{"compound": "free pair of neutral krypton and technetium atoms", "system": "lowest electronic state found", "method": "scalar-relativistic r²SCAN", "highest occupied orbital energy (1.3 Å apart) [eV]": -4.98, "highest occupied orbital energy (1.4 Å apart) [eV]": -4.77, "highest occupied orbital energy (1.5 Å apart) [eV]": -4.23, "highest occupied orbital energy (1.6 Å apart) [eV]": -3.84, "highest occupied orbital energy (1.8 Å apart) [eV]": -3.33, "highest occupied orbital energy (2 Å apart) [eV]": -3.02}
{"compound": "CH3NC(CH3)NC adsorbed on Ru(10-15)", "method": "rev-vdW-DF2", "remark": "this method missed its lab check", "formation energy (against CH4(g), NH3(g) and H2(g)) [eV]": 3.16}
{"compound": "fluorinated α-Al2O3(0001), with 10.2 F per nm²", "system": "reaction Al* + 3 F* + 3 Zn(C2H5)2(g) → Al vacancy + Al(C2H5)3(g) + 3 ZnF(C2H5)(g) at a top Al atom (originally bonded to 3 F and 3 O), in a rebuilt form of the surface, 1.37 nm² cell", "method": "r²SCAN+rVV10", "remark": "this method missed its lab check on which materials etch; the starting site has a lower form; the surface has many rebuilt forms, and lower ones may exist", "overall reaction energy per atom removed [eV]": 7.04}
{"compound": "Ti(C2H5)Br3 on Al-terminated γ-TiAl(110)", "method": "optB88-vdW//rev-vdW-DF2", "remark": "the same calculation in rev-vdW-DF2 missed its lab check", "formation energy (against Ti(s), HBr(g), CH4(g) and H2(g)) [eV]": -4.88}
{"compound": "monoclinic-phase HfO2(-111) without adsorbates", "system": "one impact of a neutral 5 eV O atom, incident along the normal, on a line that passes 0.80 Å from O 1.2 Å below the top and 1.59 Å from Hf 1.2 Å below the top, slab at 0 K, depths below the host's highest atom, negative above it", "method": "r²SCAN molecular dynamics", "remark": "the total energy wasn't well conserved; one trajectory, not a mean", "kinetic energy of the slab (at 1.2 fs) [eV]": 0.00, "kinetic energy of the slab (at 9.2 fs) [eV]": 0.00, "kinetic energy of the slab (at 17.1 fs) [eV]": 0.01, "kinetic energy of the slab (at 24.8 fs) [eV]": 0.03, "kinetic energy of the slab (at 32.8 fs) [eV]": 0.15, "kinetic energy of the slab (at 40.7 fs) [eV]": 1.33}
{"compound": "NiRhP", "space_group": "P4/nmm", "system": "r2SCAN structure", "method": "LAK", "mean Fermi velocity [×10⁵ m/s]": 6.42}
{"compound": "elementary step Ti(C2H5)I3(ads) + H(ads) → TiI3(ads) + C2H6(ads) on the Al-terminated (110) surface of Al3Ti", "method": "optB88-vdW//rev-vdW-DF2", "remark": "the same calculation in rev-vdW-DF2 missed its lab check", "activation barrier from the separately adsorbed reactants [eV]": 0.93}
{"compound": "Ge (Fd-3m) with P on 0.463% of the Ge sites (2.0×10²⁰ cm⁻³)", "system": "periodic array of neutral dopants, at the undoped r2SCAN lattice, no spin-orbit coupling, conduction band edge taken at L", "method": "r2SCAN", "remark": "the same calculation in HSE06 missed its lab check; the sampled k-points may miss some valleys", "rise of the absorption edge (undoped host with as many electrons in jellium) [eV]": 0.298, "optical effective mass (undoped host with as many electrons in jellium) [m_e]": 0.135, "unscreened plasma energy (undoped host with as many electrons in jellium) [eV]": 1.44}
{"compound": "amorphous phase of In-Ga-Zn-O with 10:1:1 cation stoichiometry", "system": "O atom (bonded to 4 In; 3.93 Å from the defect) at interstitial H (charge +1; as a hydroxyl; nearest metals In at 2.5 Å, In at 2.7 Å, Ga at 2.7 Å, In at 2.8 Å and In at 2.9 Å)", "method": "LAK on r²SCAN geometries", "remark": "such values missed their lab check; a learned potential made the glass; includes a lasting rearrangement of the glass", "quadrupole coupling C_Q of ¹⁷O [MHz]": 1.53}
{"compound": "the gas-phase dissociative ionization e⁻ + FeBr2(CO) → FeBr(CO)⁺ + Br + 2 e⁻", "method": "ωB97M-V//ωB97X-D3(BJ)", "remark": "not checked against measurements", "thermochemical threshold energy at 0 K [eV]": 11.03}
{"compound": "Si(100)-(2×1), with one H on each dimer atom", "system": "band of the symmetric C-H stretch of CH3 bonded to O (2 modes per cell) at the reacting site after the step Si-H* + Si(nPr)(OMe)3 → Si-Si(nPr)(OMe)2* + MeOH, 1.2 nm² cell", "method": "rev-vdW-DF2", "remark": "not checked against measurements; the product may have lower forms", "infrared intensity (per cell, field normal to the surface) [km/mol]": 28}
{"compound": "amorphous phase of In-Ga-Zn-O with 2:1:2 cation stoichiometry", "system": "O atom (neighbours In at 2.13 Å (which has 5 O), In at 2.20 Å (6 O), In at 2.22 Å (5 O), In at 2.52 Å (6 O); 2.34 Å from the defect) at an O vacancy (charge +2; the missing O was bonded to 3 In and 1 Zn; nearest metals In at 2.1 Å, Zn at 2.1 Å, In at 2.3 Å, In at 2.7 Å and In at 3.3 Å)", "method": "HSE06 ΔSCF on r²SCAN geometries", "remark": "not checked against measurements; a learned potential made the glass; without the cell's charged background, about 0.2 eV higher per unit of positive charge", "core-level O 1s binding-energy shift (relative to its element's mean in the defect-free film) [eV]": -0.47}